## gaseous BMe2(NEtMe)⁺, doublet, cation of: (ethylmethylamino)dimethylborane
ωB97X-D3(BJ) results
B Hirshfeld charge: 0.26 e
Hirshfeld charge q(CH3) of each methyl ligand: 0.05 e
Hirshfeld charge of the ethylmethylamido group: 0.64 e
Hirshfeld N_α − N_β for the B atom: 0.03
Hirshfeld N_α − N_β for each methyl ligand: 0.04
ethylmethylamido Hirshfeld spin population: 0.88

## single Sb adatom on freestanding graphene with a six-atom vacancy where one complete ring is removed
RPBE on r2SCAN+rVV10 geometries results
remark: the same calculation in r2SCAN+rVV10 missed its lab check
binding energy at the most stable site, relative to the free atom (positive = bound): 5.34 eV
lowest-energy-site energy with respect to an adatom on the pristine monolayer: -5.43 eV

## In-Ga-Zn oxide (amorphous, 1:3:2 metal atomic ratio), O atom (bonded to 2 Ga and 1 Zn; 3.20 Å from the defect) at an O vacancy holding one H (charge -1; as H on metal; the missing O was bonded to 1 In, 1 Ga and 1 Zn; nearest metals Zn at 1.8 Å, In at 2.3 Å, Ga at 2.8 Å, Zn at 3.2 Å and Ga at 3.5 Å)
r²SCAN results
remark: such values missed their lab check; a learned potential made the glass; metals trap two of the electrons, and in HSE06 such forms are almost never as stable as charge +1; includes a lasting rearrangement of the glass
C_Q(¹⁷O): 5.40 MHz
quadrupolar asymmetry parameter η_Q: 0.31

## a 6-atom Ag cluster on graphene, lowest flat-lying form
r2SCAN+rVV10 results
d_min(Ag-Ag) in the cluster: 2.65 Å
shortest bond length to surface C: 3.28 Å
Bader charge transfer from the cluster to the support (positive when the cluster loses electrons): 0.08 e
net Hirshfeld spin moment of the cluster: 0.0 μ_B
energy to detach the cluster from the support with its shape held frozen (positive if bound): 1.08 eV

## MoS2, recoiling Mo atom, 2H polytype, bonded to 6 S, 150-atom cell at 0 K, at r2SCAN+rVV10's lattice, kicked about 3° off the line of one of its bonds, towards that neighbour, 3° from pointing at a bonded neighbour, 130° from the c axis, on a line that passes 0.1 Å from the S atom 2.4 Å ahead
r2SCAN molecular dynamics results
maximum kinetic energy of any atom other than the PKA at a recoil energy of 6.91 eV: 2.6 eV
maximum kinetic energy of any atom other than the PKA at a recoil energy of 9.95 eV: 4.0 eV
maximum kinetic energy of any atom other than the PKA at a recoil energy of 11.9 eV: 5.1 eV
maximum kinetic energy of any atom other than the PKA at a recoil energy of 14.3 eV: 6.4 eV
maximum kinetic energy of any atom other than the PKA at a recoil energy of 15.7 eV: 7.2 eV
maximum kinetic energy of any atom other than the PKA at a recoil energy of 17.2 eV: 8.1 eV

## the gas-phase dissociative electron attachment e⁻ + SiF2I2 → SiF2I⁻ + I
PBE0-D3(BJ)//ωB97X-D3(BJ) results
remark: not checked against measurements
thermochemical onset at 0 K: 0.38 eV

## antipolar orthorhombic HfO₂ (space group Pbca) in which lanthanum and germanium substitute for 12.5% and 6.25% of the cations, respectively, and 3.12% of the oxygen sites are left empty to compensate, unstressed, disorder represented by a single Hf₂₆La₄Ge₂O₆₂ quasirandom cell
r2SCAN+rVV10 results
effective CN of O: 3.1
average bond length of O: 2.108 Å

## 2H-AlN, defect pair of hydrogen in an interstitial position and hydrogen in an interstitial position, charge -1, spin 1/2, about C3v symmetry, nucleus: Al with 4 N at 1.87 to 1.90 Å, 3.67 Å from the atom with the most spin, mean of 3 alike
PBEsol on HSE06 geometries results
remark: this charge is never the stable one
quadrupole coupling constant C_Q(²⁷Al): -1.31 MHz
N↑ − N↓ in the atom's Voronoi cell: 0.003 electrons

## gaseous CuCl(PF3), name: chloro(trifluorophosphine)copper
ωB97M-V//ωB97X-D3(BJ) results
Cl 3p character of the orbital vacated on vertical ionization: 77 %
Cu 3d character of the orbital vacated on vertical ionization: 19 %
root-mean-square radius of the orbital emptied on vertical ionisation: 1.5 Å

## amorphous InGaZnO₄ quenched at 270 K/ps, O atom (bonded to 1 In and 2 Ga; 3.43 Å from the defect) at an O vacancy (charge 0; the missing O was bonded to 1 In and 2 Ga; nearest metals Ga at 1.7 Å, In at 2.0 Å, Ga at 2.1 Å, Ga at 3.0 Å and Zn at 3.3 Å)
LAK on r2SCAN geometries results
remark: such values missed their lab check; a learned potential made the glass
C_Q(¹⁷O): 4.33 MHz

## WF₆ on a fluorinated bixbyite Y₂O₃(111) slab with 3.1 F in bridging sites per nm², adsorbed without dissociation, 0.52/nm²
r2SCAN+rVV10 results
length of the shortest adsorbate-to-surface F-Y bond: 2.40 Å
length of the shortest adsorbate-to-surface W-O bond: 1.83 Å
largest change in d(W–F) from the free to the adsorbed molecule: 0.163 Å

## first intermediate in the aqueous cleavage of the Si-N bond of Si(NH2)3-N(SiH3)2 (a cluster model of silicon nitride) by water (helped by NH4⁺), 3 further explicit waters, etchant at 1 mol/L, associative path; at this point: adduct
B3LYP-D4/C-PCM results
length of the Si–N bond to the leaving group: 1.776 Å
new Si–O bond length: 1.772 Å
angle between the newly formed bond and the leaving-group bond: 98 °

## the gas-phase dissociative electron attachment e⁻ + GaMe2Et → GaMe2 + C2H5⁻
B2GP-PLYP-D3(BJ)//ωB97X-D3(BJ) results
remark: not checked against measurements
thermochemical onset at 0 K: 3.31 eV

## hydrogen-covered (0001) surface of 4H-SiC, neutral N atom on Si's site, 0.98 nm² supercell
r2SCAN+rVV10 results
remark: this method missed its lab check; includes a rearrangement of the surface; the dopant has lost some of that site's bonds
segregation energy from the fifth atomic layer to the top atomic layer (negative if favourable): -2.03 eV
segregation energy from the fifth atomic layer to the third atomic layer (negative if favourable): -0.28 eV

## initially bare TiN(100), after adsorbing 1.4 Cl per nm², 0.71 nm² cell
r2SCAN+rVV10 results
mean net atomic charge (Bader) before modification, surface Ti that gains 1 added Cl neighbours: 1.84 e
final-state mean Bader charge of surface titanium bonded to 1 added Cl: 1.96 e
pre-modification average Ti–N back-bond distance (bonds that remain unbroken) at surface Ti sites that bind 1 added Cl: 2.092 Å
avg. Ti-N back bond length, modified surface, intact bonds, surface Ti with 1 added Cl: 2.145 Å

## O vacancy occupied by a single H atom in amorphous In-Ga-Zn-O (In:Ga:Zn = 1:1:2), charge: +1, H–Ga bond: 1.63 Å, H–Zn bond: 1.89 Å, nearest O to H: 2.64 Å
r²SCAN results
remark: a learned potential made the glass; this method's wavenumbers just missed their lab check
highest-frequency H vibrational mode (harmonic): 1676 cm-1
Bader charge on H: -0.47 e